DFT results

LDA run on NiCd (space group P-6m2) (remark: doubtful) finished: theoretical density = 9.919 g/cm³, average nearest-neighbor distance ⟨dNN⟩ = 2.650 Å, mean Cd-site bond distance (CN = 12) = 2.730 Å